PbS (Cmcm)
functional: HSE06@PBE
theoretical band gap: 1.58 eV
experiment: PbS (phase not stated): band gap 0.41 eV (direct, bulk)

InGa2N3 (I-4m2), +1% biaxial strain in the (001) plane
functional: GW (G0W0@PBE)
theoretical band gap: 1.37 eV

GeSi2O6 (C222)
functional: HSE06@PBE
theoretical band gap: 6.41 eV

InAuS3 (Cc), -1.5% biaxial strain in the (001) plane
functional: AM05
theoretical band gap: 1.10 eV

B6N5P (P-62m), at 6 GPa
functional: rSCAN
theoretical band gap: 0.85 eV

TaS2 (C2/m)
functional: optB88-vdW
theoretical band gap: 0.00 eV

GaLuO3 (R3c)
functional: LDA (VWN)
theoretical band gap: 3.38 eV

CaCl2 (Fm-3m), on the lattice of SrCl2
functional: GW (G0W0@PBE)
theoretical band gap: 6.93 eV
experiment: unstrained CaCl2 (Pnnm): band gap 10.5 eV (single crystal, XPS and quantum yield)

rhombohedral BaTiO3, -1% uniaxial strain along [0001]
functional: DFT-PBE
theoretical band gap: 2.50 eV
experiment: unstrained BaTiO3 (tetragonal, P4mm): band gap 3.3 eV

cubic GeTe (Fm-3m)
functional: hybrid DFT (HSE06)
remark: doubtful: the step to a band edge, which was taken from another method's bands, may not hold here
theoretical band gap: 0.32 eV
experiment: GeTe (amorphous): optical gap 0.7 eV (298 K, Tauc gap)

Pb4C3Ge (P-4m2), at 2 GPa
functional: DFT (r2SCAN)
theoretical band gap: 0.00 eV

baddeleyite-type HfO2, +4.5% biaxial strain in the (001) plane
functional: GLLB-SC
theoretical band gap: 6.87 eV
experiment: unstrained HfO2 (monoclinic, P21/c): band gap 5.8 eV